## AlB6N7 (No. 5), Ga atom occupying a B lattice site (Ga_B) (site 3 of 3), 1 in 24
r2SCAN results
a-axis lattice constant: 8.353 Å
lattice parameter b: 3.763 Å
cell parameter along the c axis: 5.979 Å
mean distance between the dopant and its 4 nearest neighbours: 1.833 Å
relative change in mean atomic volume: 2.738 %

## Fe2CoPd3 (110) (No. 123), 11.2 Å film
r2SCAN results
density of electronic states g(E) within roughly 0.2 eV on either side of the Fermi level: 0.730 states/eV per atom
spin polarization ratio near the Fermi energy: -70.48 %
largest local magnetic moment (spin contribution): 3.410 μ_B

## Zr3Ti2NbN6 (No. 156), C atom occupying a N lattice site (C_N) (site 3 of 6), 4.17% C
r2SCAN results
density of electronic states g(E) within roughly 0.4 eV on either side of the Fermi level: 0.366 states/eV per atom

## MgCd4Se2Te3 (010) (No. 8), 4.5 Å film
HSE06 results
EA: 3.24 eV

## K2Na2SSe (No. 99), neutral H interstitial (H_i), 24-atom cell
LDA results
total magnetization of the cell: 1 μ_B
largest local magnetic moment (spin contribution): 0.341 μ_B

## Hf2Ta3Nb2C7 (No. 107)
r2SCAN-L results
density of electronic states g(E) within roughly 0.4 eV on either side of the Fermi level: 0.303 states/eV per atom

## Sc4C3 (No. 220)
PBEsol results
strong optical absorption onset E_onset at 10 μm⁻¹: 1.204 eV
R(589 nm): 51.15 %
RI at 589 nm: 4.297
k at 589 nm: 2.670
RI at 193 nm: 2.025
k at 193 nm: 2.096

## Nb2WS4Se2, Sb atom occupying a Se lattice site (Sb_Se) in a sheet, 1 in 8
LDA results
remark: doubtful: it includes the strain energy of another functional's geometry
substitution energy: 1.65 eV

## Pd2AuCuSn4, (10-10)-oriented slab, about 11 Å thick, with Pb for the outermost Sn
HSE06 results
work function φ: 3.87 eV

## AgBi2O3F (No. 11), Mg atom occupying an Ag lattice site (Mg_Ag), 1 in 4
r2SCAN results
substitution energy: -2.79 eV

## Ru5Co (No. 164)
PBEsol results
density of electronic states g(E) within roughly 0.4 eV on either side of the Fermi level: 0.930 states/eV per atom
spin polarization ratio near the Fermi energy: -4.09 %
largest local magnetic moment (spin contribution): 1.132 μ_B

## BaGeO3 (P212121), (100) surface, 4.6 Å film
rigid-ion Morse (force field) results
surface energy per unit area: 0.89 J/m²

## half-Heusler LiGaSi (110), 22.6 Å film
TM results
remark: doubtful: it includes the strain energy of another functional's geometry
surface energy per unit area: 0.97 J/m²

## La3AgO6 (P2/m)
HSEsol results
average electron effective mass: 1.19 m_0

## ε-vanadyl phosphate (No. 9), Ge atom occupying a P lattice site (Ge_P), 1 in 4
HSE06 results
calculated widest DOS gap near the Fermi level E_F: 2.367 eV
calculated gap between the highest occupied and lowest unoccupied levels: 0.938 eV
total magnetization of the cell: 1 μ_B
largest local magnetic moment (spin contribution): 0.386 μ_B

## Hf2MoSi2 (101) (No. 127), 11.4 Å film
PBEsol results
work function φ: 3.87 eV

## PbCdOCl2 (010) (No. 14), 6.0 Å film
HSE06 results
surface energy per unit area: 0.13 J/m²

## Nb6WRh (No. 139), neutral vacancy on the Nb sublattice (V_Nb) (8-fold site), 32-atom cell, from the pure elements
r2SCAN results
defect formation energy: 3.29 eV

## MgPt5As (No. 123), Sb atom occupying an As lattice site (Sb_As), 1 in 4
LDA results
density of electronic states g(E) within roughly 0.4 eV on either side of the Fermi level: 0.458 states/eV per atom

## Sr6SiGeN6 (R3)
HSE06 results
calculated bandgap energy: 0.76 eV

## Y4Rh3Pt (P4/mmm)
r2SCAN+SOC results
density of electronic states g(E) within roughly 0.4 eV on either side of the Fermi level: 0.467 states/eV per atom

## Al5Se8 (001) (No. 216), 10.4 Å film
PBEsol+D3 results
remark: doubtful: the result may owe much to the strain of another method's geometry
work function φ: 5.66 eV

## Ca2Nb4IrPt3 (Amm2)
PBEsol results
remark: doubtful: the cell and its end members may not have kept one structure
E_mix (ref. CaNb2Ir2 and CaNb2Pt2, both I4/mmm): 20.73 meV/atom

## Zr2GaC (11-20) (No. 160), 4.9 Å film
r2SCAN+SOC results
density of electronic states g(E) within roughly 0.2 eV on either side of the Fermi level: 0.710 states/eV per atom

## Ca2La2Ir (No. 10), Pt atom occupying an Ir lattice site (Pt_Ir), 1 in 6
r2SCAN+SOC results
remark: doubtful: it includes the strain energy of another functional's geometry
substitution energy: -0.61 eV

## Mo2Zn9Al3 (No. 164), neutral vacancy on the Zn sublattice (V_Zn) (next to 2 Mo and 8 Zn), 42-atom cell
r2SCAN results
mean outward relaxation of the nearest neighbours around the defect: -0.064 Å
greatest distance moved by any host atom: 0.144 Å

## B2 IrAl, Mg atom occupying an Al lattice site (Mg_Al), 1 in 16
r2SCAN results
density of electronic states g(E) within roughly 0.4 eV on either side of the Fermi level: 0.202 states/eV per atom

## Ruddlesden-Popper strontium orthotitanate (No. 139), Mn atom occupying a Ti lattice site (Mn_Ti), 1 in 5
r2SCAN results
total magnetization of the cell: 3 μ_B

## La6Al2NO (No. 225), Si atom occupying an Al lattice site (Si_Al), 1 in 8
BEEF-vdW results
density of electronic states g(E) within roughly 0.4 eV on either side of the Fermi level: 0.642 states/eV per atom

## Au3In4Sb2 (No. 71)
PBEsol results
G_VRH: 13.94 GPa
E_Hill: 39.41 GPa
Poisson's ratio (Hill): 0.413
polycrystalline longitudinal sound velocity: 3.088 km/s
isotropic aggregate V_S: 1.188 km/s
θ_D from elastic constants: 138.8 K

## Zr2TaC2N (11-20) (No. 156), 8.1 Å film
MS-PBEl results
calculated bandgap energy: 0.00 eV

## Nb2Cu (101) (No. 140), 9.5 Å film
LDA results
work function φ: 4.41 eV